{"formula": "Ta2MoFe6", "sg": "P-6m2", "xc": "DFT-r2SCAN", "crystal density [g/cc]": 10.96, "E_hull (compound itself excluded from the hull) [meV per atom]": 51, "cohesive energy per atom [eV/atom]": 5.53, "density of states at the Fermi level [per eV per atom]": 0.72}